Calculated properties

According to HSE06+D3, Mg2InPN4 (Pmn2_1, #31) has a net magnetization of 0.00 μB/atom.

At the Boltzmann equation in r2SCAN, with Mg's mass set to 200.6 level, ordered Mg0.5Hg0.5SiP2 (I-4, #82) (temperature: 300, mass of: Mg, mass: 200.6) shows a relative coherence contribution to the lattice thermal conductivity at 300 K (BTE, r2SCAN, one element's mass changed) of 1.19 %, a four-phonon contribution to the total scattering rate of heat-carrying phonons at 300 K with one element's mass modified (BTE, r2SCAN) of 19.0 %, a mean free path above which phonons carry half of the heat at 300 K (Boltzmann transport equation, r²SCAN, altered mass for one element) of 213.5 nm, a κph,a (300 K, r2SCAN BTE, modified mass for one atomic species) of 5.93 W m⁻¹ K⁻¹, a κL along b at 300 K (r2SCAN, phonon BTE, modified mass for one element) of 5.93 W m⁻¹ K⁻¹ and a c-axis lattice thermal conductivity at 300 K from the Boltzmann transport equation in r2SCAN with the atomic mass of one element altered of 5.64 W m⁻¹ K⁻¹.

At the r2SCAN+rVV10 level, the (010) surface of wolframite InTaO4 (P2/c) shows a surface energy γ of 1.18 J/m^2.

According to DFT (r2SCAN), the (100) surface of SrAg2In3 (C2/m) has a surface energy γ of 0.73 J/m^2.

According to DFT (r2SCAN), YHfSn (I4/mmm, #139) has a shear modulus μ of 45 GPa and a modulus of elasticity in tension of 114 GPa.

At the DFT (r2SCAN) level, NaInW2O8 (P2/c) shows a theoretical density of 7.10 g/cm³, a ΔE vs. competing phases of -31 meV atom⁻¹ and an energy of cohesion of 5.78 eV/atom. In experiments on it, the density is 7.13 g/cm³.

At the hybrid DFT (HSE06) level, Ba2InNbO6 (Fm-3m, #225) shows a calculated min. direct gap of 5.25 eV, a calculated band gap including spin-orbit coupling of 5.20 eV, a theoretical density of 6.76 g/cm³ and a ΔE vs. competing phases of -55 meV atom⁻¹.

According to Kwant, on bands from HSE06 with spin-orbit coupling, HfSnO4 (Cmmm) (remark: or more) has a zero-bias tunneling resistance of 5 log₁₀ of Ω cm².